0.25 ML O(hcp)/Ru(0001)-(2×2), surface Ru atom (bonded to 9 Ru, and to Cl of the adsorbate; 1.2 Å below the adsorbate-free surface's top heavy atom; one of 2 alike) beside intact adsorbed AlMeCl2, coverage 0.99 per nm² by r2SCAN+rVV10 → shortest Ru–Ru bond 2.58 Å, largest bond length d(Ru–Ru) 2.74 Å, ruthenium–chlorine bond distance to the adsorbate 2.64 Å